Computed values

r²SCAN predicts that triclinic Ti2TaSi5Ge (P1, #1) has a bulk modulus of 161 GPa. r²SCAN gives a neutral Mn vacancy (VMn) in orthorhombic MnAl2 (Fddd, #70) (24-atom cell) a DOS within ~0.4 eV of EF of 0.584 states/eV per atom, a spin polarisation near the Fermi level of -37.37 %, a net μ_spin per cell of 15.65 μ_B and a largest atomic spin magnetic moment of 3.040 μ_B.